Computed values

Q: What does HSE06 on r2SCAN geometries give for an O atom (bonded to 3 In and 1 Zn at 2.09 to 2.31 Å) in amorphous indium gallium zinc oxide with an atomic ratio of In:Ga:Zn = 10:1:1 (melt-quench model no. 4, without defects) (remark: such values missed their lab check; a learned potential made the glass)?
A: The NQCC C_Q for ¹⁷O is 3.43 MHz.

Q: What does ωB97M-V without VV10//ωB97X-D3(BJ) give for gaseous SnCl2(NHMe2) (name: dichloro(dimethylamine)tin)?
A: The total dipole moment is 6.01 D.

Task: estimate the r2SCAN+rVV10//rev-vdW-DF2 result for CH<sub>2</sub>C(C)O* + O* -> CHC(C)O* + OH* on Mo (110) (remark: the same calculation in rev-vdW-DF2 missed its lab check).
Answer: barrier height from the separately adsorbed reactants 1.78 eV

Task: estimate the r2SCAN+rVV10//rev-vdW-DF2 result for CH<sub>2</sub>CHCH* → CHCHCH* + H* on Co(0001) (remark: not checked against measurements).
Answer: ΔE<sub>r</sub> (each adsorbed species calculated separately) 0.04 eV

Q: What does r2SCAN+rVV10 give for the reaction Sn(hfac)2* + F* + Hhfac(g) → Sn(hfac)3* + HF(g) at a top Sn atom (originally bonded to 6 F) on SnF4(001) (1.65 nm² cell) (remark: not checked against measurements; a state may be metastable; crowded by its periodic images)?
A: The energy change on ligand uptake is 1.13 eV.

Q: What does HSE06 give for Ni<sub>2</sub>SnTi (Fm-3m) (DFT-r2SCAN optimised crystal structure) (remark: the lattice has imaginary phonons at 295 K in one or more functionals)?
A: The resistivity–mean free path product, constant-λ approximation is 14.4 ×10⁻¹⁶ Ω m².

Q: What does r²SCAN give for an O atom (bonded to 2 Ga and 2 Zn; 2.63 Å from the defect) at an O vacancy (charge 0; the missing O was bonded to 3 Ga; nearest metals Ga at 1.6 Å, Ga at 1.7 Å, Ga at 2.4 Å, Ga at 2.8 Å and Zn at 3.1 Å) in gallium zinc oxide (amorphous, 2 Ga per 1 Zn) (remark: such values missed their lab check; a learned potential made the glass; includes a lasting rearrangement of the glass)?
A: The NQCC C_Q for ¹⁷O is 3.34 MHz and the quadrupolar asymmetry parameter η<sub>Q</sub> is 0.65.

Task: estimate the a collision-limit estimate on PBE0-D3(BJ) with Lindemann falloff result for the gas-phase reaction Mo(acac)3 → Mo(acac)2 + acac (acac: acetylacetonate) (remark: not checked against measurements).
Answer: upper-limit log10 k (k in s⁻¹) at 300 °C with 100 Pa of N<sub>2</sub> as bath gas -13.5

Task: estimate the r²SCAN result for a free-standing 0.45 nm thick (110) film of TiN (titanium(III) nitride) (Fm-3m) (3 monolayers).
Answer: electronic density of states at the Fermi energy, N(E<sub>F</sub>) 0.512 states/(eV atom)

Q: What does r²SCAN give for an O atom (bonded to 1 In and 2 Ga; 2.86 Å from the defect) at interstitial H (charge -1; as a hydroxyl; nearest metals In at 2.6 Å, Ga at 2.6 Å, Ga at 3.1 Å, In at 3.3 Å and Ga at 3.4 Å) in low-density amorphous InGaZnO<sub>4</sub> (5.53 g/cm³) (remark: not checked against measurements; a learned potential made the glass; metals trap two of the electrons, and in HSE06 such forms are almost never as stable as charge +1; without the cell's charged background, about 0.2 eV higher per unit of positive charge; with the core hole its sign may differ)?
A: The ΔE<sub>B</sub>(O 1s, initial state) with respect to the pristine-film O average is 1.07 eV and the defect-induced initial-state shift in the O 1s binding energy of the same atom is 0.21 eV.

Q: What does ωB97M-V//ωB97X-D3(BJ) give for the gas-phase dissociation V(O)Me2⁻ → V(O)Me⁻ + CH3 (remark: not checked against measurements)?
A: The reaction energy for dissociation at 0 K is 2.94 eV.

Task: estimate the LAK on r2SCAN geometries result for a Ga atom (bonded to 5 O; 3.90 Å from the defect) at interstitial H (charge -1; as a hydroxyl; nearest metals Ga at 2.3 Å, Ga at 2.5 Å, Ga at 2.6 Å, Ga at 2.9 Å and Ga at 3.2 Å) in amorphous Ga2O3 (remark: such values missed their lab check; a learned potential made the glass; metals trap two of the electrons, and in HSE06 such forms are almost never as stable as charge +1; includes a lasting rearrangement of the glass).
Answer: ⁷¹Ga quadrupole coupling constant (C_Q) -13.8 MHz

Q: What does r2SCAN-D4//ωB97X-D3(BJ) give for gaseous CH2FBr (name: bromofluoromethane)?
A: The IE_ad is 10.61 eV.

Task: estimate the binary-encounter-Bethe (BEB) theory on Hartree-Fock orbitals with an ωB97M-V threshold result for gaseous HNO (name: nitroxyl) (remark: not checked against measurements).
Answer: electron-impact ionization rate constant (Maxwellian EEDF, T<sub>e</sub> = 2 eV) 5.6e-17 m³/s, electron-impact ionization rate constant (Maxwellian EEDF, T<sub>e</sub> = 3 eV) 4.6e-16 m³/s, electron-impact ionization rate constant (Maxwellian EEDF, T<sub>e</sub> = 5 eV) 3.2e-15 m³/s and electron-impact ionization rate constant (Maxwellian EEDF, T<sub>e</sub> = 10 eV) 1.8e-14 m³/s

Task: estimate the r2SCAN+rVV10 result for single K adatom on suspended monolayer 1H (trigonal prismatic) MoS<sub>2</sub> with one Mo site occupied by Nb (initial adsorption site, periodic layer of 81 atoms per supercell).
Answer: absolute HOMO level on the vacuum scale, atom side -5.06 eV and LUMO energy relative to the vacuum level on the atom's side -3.31 eV

Q: What does rev-vdW-DF2 give for CH<sub>2</sub>CHCH(ads) → C<sub>2</sub>H<sub>2</sub>(ads) + CH<sub>2</sub>(ads) on NiSi<sub>2</sub>(111) with Si termination?
A: The length of the breaking C-C bond at the TS is 2.38 Å, the magnitude of the imaginary frequency at the transition state in the rigid-slab approximation is 339 1/cm, the Q<sub>ads</sub>^TS (Bader, net) is -2.04 e and the ZPE correction to the forward barrier is -0.12 eV.

Task: estimate the transition-state theory on optB88-vdW//r2SCAN+rVV10 result for the reaction O-H* + HfCp(NMe2)3 → O-Hf(C5H5)(NMe2)2* + HNMe2 (HfCp(NMe2)3 = (cyclopentadienyl)tris(dimethylamido)hafnium) at a full inhibitor layer of iodoethane (bound by EtI → C2H5* + I*; 1.7 per nm²), less one molecule per cell, on a-HfO<sub>2</sub> with a surface OH coverage of 6.7 per nm² (1.19 nm² surface unit cell, gas-phase pressure of 10 Pa) (remark: not checked against measurements; one patch of a glass that a learned potential made; with estimated vibrations).
Answer: log10(r<sub>net</sub> / s⁻¹) per site at 150 °C, competing reactions neglected 4.0, log10(r<sub>net</sub> / s⁻¹) per site at 250 °C, competing reactions neglected 3.8 and log10(r<sub>net</sub> / s⁻¹) per site at 350 °C, competing reactions neglected 2.3

Task: estimate the rev-vdW-DF2 result for cleavage of hydrogen from surface-bound CHC, with C2 and H both staying adsorbed, on tetragonal MoSi<sub>2</sub>(112) terminated by silicon (remark: this method missed its lab check).
Answer: forward activation barrier from the adsorbed reactant 2.07 eV

Q: What does binary-encounter-Bethe (BEB) theory on Hartree-Fock orbitals with an ωB97M-V threshold give for gaseous Ta(NtBu)F3 (name: (tert-butylimido)trifluorotantalum) (remark: not checked against measurements; Hartree-Fock's electronic state may differ from DFT's)?
A: The total electron-impact ionization cross section Q<sub>ion</sub>(70 eV) is 17.9 Å², the total electron-impact ionization cross section Q<sub>ion</sub>(100 eV) is 18.1 Å², the total electron-impact ionization cross section Q<sub>ion</sub>(200 eV) is 15.3 Å², the total electron-impact ionization cross section Q<sub>ion</sub>(500 eV) is 9.44 Å² and the total electron-impact ionization cross section Q<sub>ion</sub>(1000 eV) is 5.85 Å².

Q: What does transition-state theory on CCSD(T)//PBE0-D3(BJ) give for the gas-phase reaction Ti(nPr)(OMe)3 → TiH(OMe)3 + propene (remark: not checked against measurements)?
A: The log10 of the high-pressure-limit rate constant in s⁻¹ at 200 °C is -3.7, the log10 of the high-pressure-limit rate constant in s⁻¹ at 300 °C is -0.8 and the log10 of the high-pressure-limit rate constant in s⁻¹ at 400 °C is 1.3.

Task: estimate the rev-vdW-DF2//r2SCAN+rVV10 result for HCl adsorbed on fluorinated bixbyite In2O3(111), with 3.4 bridging F per nm² (coverage 0.56 per nm², reacted: split into Cl (on In) and H (on O), 1 Cl-H bond opened) (remark: not checked against measurements; other products may be lower).
Answer: adsorption energy of the reacted state relative to the gas-phase molecule (negative if exothermic) -1.50 eV

Task: estimate the HSE06 + Boltzmann transport with a constant mean free path result for CCdTi<sub>2</sub> MAX phase (DFT-r2SCAN optimised crystal structure) (remark: not checked against measurements).
Answer: orbital MR (B ⊥ I, Bλ = 100 T nm, three-axis average) 0.90 %, orbital MR (B ⊥ I, Bλ = 1000 T nm, three-axis average) 43 %, longitudinal orbital magnetoresistance Δρ/ρ at Bℓ = 100 T nm, averaged over three axes 0.37 % and longitudinal orbital magnetoresistance Δρ/ρ at Bℓ = 1000 T nm, averaged over three axes 6.8 %

Q: What does r2SCAN+rVV10 give for a freestanding (100)-oriented film of rocksalt MgO (Fm-3m, 5 cation layers thick) (no adsorbates) (remark: not checked against measurements; the k-mesh can miss a band edge)?
A: The average ionization potential of the two surfaces is 5.47 eV, the average electron affinity (EA) of the top and bottom surfaces is 1.25 eV and the computed band gap E<sub>g</sub> (counting any surface states) is 4.2 eV.

Task: estimate the r²SCAN result for a free-standing 2.41 nm thick (100) film of CoSi (P213) (44 atomic layers, both faces Co/Si-terminated and cut 0.87 Å above the next Co/Si layer, 300 K, current along the more conductive in-plane <100> axis, by projection on atomic spheres) (remark: magnetic here, unlike the bulk, perhaps spuriously; functionals differ widely on its moments).
Answer: ballistic conductance projected onto layer 13 from the top (Co), normalised to the total 2.2 %, ballistic conductance projected onto layer 14 from the top (Si), normalised to the total 0.1 %, ballistic conductance projected onto layer 15 from the top (Si), normalised to the total 0.1 %, ballistic conductance projected onto layer 16 from the top (Co), normalised to the total 2.2 %, ballistic conductance projected onto layer 17 from the top (Co), normalised to the total 2.1 % and ballistic conductance projected onto layer 18 from the top (Si), normalised to the total 0.1 %